{"formula": "monoclinic Gd7TmGa8O24", "sg": "Cm, no. 8", "xc": "DFT-r2SCAN", "cell volume per atom [Å³/atom]": 11.2}
{"formula": "monoclinic Ge5Te6", "sg": "C2/m, no. 12", "xc": "r2SCAN+rVV10", "cell volume per atom [Å³/atom]": 26.9}
{"formula": "triclinic CeHf7O16", "sg": "P-1, no. 2", "xc": "DFT-HSE06", "calculated VBM–CBM gap [eV]": 3.83}
{"formula": "dehydrated dioptase (copper metasilicate)", "xc": "DFT-r2SCAN", "mass per unit volume [g/cm³]": 2.98, "energy relative to the most stable decomposition products [meV atom⁻¹]": 50, "cohesion energy [eV per atom]": 5.49}
{"formula": "monoclinic Sc5AsTe5", "sg": "C2/m, no. 12", "xc": "r2SCAN+rVV10", "cell volume per atom [Å³/atom]": 26.1}
{"formula": "orthorhombic CrRh6Ga5", "sg": "Cmmm, no. 65", "case": "(010)-oriented surface", "xc": "DFT-r2SCAN", "E_surf [J m-2]": 1.49}
{"formula": "Cu2ZnGeTeS3", "sg": "P1", "xc": "r2SCAN+rVV10", "formation energy [eV per atom]": -0.44}
{"formula": "tetragonal K2FeF6", "sg": "I4/mmm, no. 139", "xc": "r2SCAN+U", "remark": "the magnetic order is undecided", "magnetic moment [Bohr magnetons per atom]": 0.44}
{"formula": "tetragonal Cd2OTe", "sg": "I-42d, no. 122", "case": "Cd-site Sc (ScCd)", "xc": "a hydrogen-like model (on r2SCAN's band mass)", "remark": "a hydrogen-like estimate", "E_C − E_D (HSE06) [eV]": 0.00, "HSE06-calculated depth ΔE of the deepest defect level from the closer of E_c and E_v [eV]": 0.00}
{"formula": "orthorhombic Mg2CoGa3", "sg": "Cmcm, no. 63", "case": "(110)-oriented surface", "xc": "DFT-r2SCAN", "E_surf [J m-2]": 0.77}
{"formula": "fluorite-type niobium dihydride", "sg": "Fm-3m, no. 225", "xc": "DFT-r2SCAN", "shear modulus μ [GPa]": 83, "tensile modulus [GPa]": 216}
{"formula": "orthorhombic Sc2SnO5", "sg": "Cmcm, no. 63", "case": "(100)-oriented surface", "xc": "DFT-r2SCAN", "E_surf [J m-2]": 1.04}
{"formula": "orthorhombic Pb23CdO24", "sg": "Amm2, no. 38", "xc": "HSE06+D3", "magnetic moment [Bohr magnetons per atom]": 0.00}
{"formula": "Na3SrMnN3", "sg": "P-31m", "xc": "DFT-r2SCAN", "bulk modulus B [GPa]": 32}
{"formula": "Ca3MgTe4", "sg": "R-3m", "xc": "DFT-HSE06", "calculated minimum direct band gap [eV]": 3.24, "calculated band-gap energy (incl. SOC) [eV]": 2.09}
{"formula": "monoclinic Mg2Cd2Te3Se", "sg": "C2, no. 5", "case": "(101)-oriented surface", "xc": "r2SCAN+rVV10", "E_surf [J m-2]": 0.44}